We ran PBEsol on stannic oxide (space group I41/amd) (constrained to the TiO2 lattice) and found that its static dielectric constant is 10. As measured, unstrained SnO2 (cassiterite, P42/mnm) has a static permittivity of 14 (natural mineral grains).

When CdZn2Te3 (space group P3m1) is calculated with PBE (remark: doubtful), the static dielectric constant is 12.